Calculated properties

ZnK3RbP2 (No. 160) | PET-MAD-S 1.6 (machine-learned potential) | Hill-averaged shear modulus GH: 7.78 GPa | Hill Young's modulus EH: 20.44 GPa | max. Γ phonon freq. (computed cell): 422.1 cm-1 | formation energy referenced to the R-3m phases of K4ZnP2 and Rb4ZnP2: 3.542 meV/atom | isotropic Poisson ratio (VRH): 0.314 | polycrystalline longitudinal sound velocity: 3.592 km/s
Hf4AuS8 (F-43m), (001) surface, 15.6 Å film | HSE06 | DOS within ~0.2 eV of EF: 0.263 states/eV per atom
CrNbN (No. 129), Pb(Nb), 1 of 8 replaced | PET-MAD-S 1.6 (machine-learned potential) | substitution energy: 6.97 eV
ordered Al1.5Ga2.5C3 (No. 6) | PET-OMat-S (machine-learned potential) | volume: 12.3 A^3/atom
Bi2Pt3Se2 (No. 199), Sn(Pt), 1 of 12 replaced | PBEsol | substitution energy: 1.11 eV
YGe3 (No. 63), (110) surface plane, film 11.8 angstroms in thickness | PBEsol | surface energy: 1.25 J/m2
TiVO3 (R-3) | r2SCAN+rVV10 | largest on-site spin moment: 1.978 μ_B
CrTe2I (C2/m) | HSE06+D3(BJ) (remark: doubtful: it includes the strain energy of another functional's geometry) | ΔEf: -0.57 eV atom⁻¹